Simulation summary

Calculations on the neutral oxygen vacancy in Ti8C5O3 (#166) (32-atom supercell) with PBEsol+DMFT yield a maximum dynamically screened moment of a d shell in the paramagnetic state of 0.074 Bohr magnetons and a largest instantaneous d-shell magnetic moment of 1.525 Bohr magnetons.